Calculated properties

Crystal, Space group, Case, Theory, Formation energy per atom [eV/atom]
NiAg2In, P3m1, -, PET-OMat-S (machine-learned potential), 0.14
GaSc2N3, P-6m2, "P3m1 ordered phase, 33% dissimilar pairs", PBE, -1.22